Within vdW-DF, the (100) face of K2NiF4-type VSr₂O₄ (9.4 Å slab) is found to have a work function Φ of 2.26 eV. Within PBEsol+DMFT, a nitrogen-on-oxygen substitution (next to 2 Cu and 2 Mg) in Cu₂MgO₄ (Imma, orthorhombic) (12.5% N doping) is found to have a largest long-lived d-shell local moment in the paramagnetic state of 0.535 μB and a max. d-shell μ_inst of 0.995 μB. Within hybrid DFT (HSE06), the (110) surface of Ni4AgAl5 (P4/mmm) (8.1 Å film) (remark: doubtful: it includes the strain energy of another functional's geometry) is found to have a surface energy per unit area of 1.56 J m⁻². Within N12, a neutral native oxygen interstitial in SnNiCu₂O₄ (P2/m, monoclinic) (32-atom supercell, referenced to the pure elements) (remark: doubtful: it includes the strain energy of another functional's geometry) is found to have a defect formation enthalpy ΔH_f of 0.14 eV.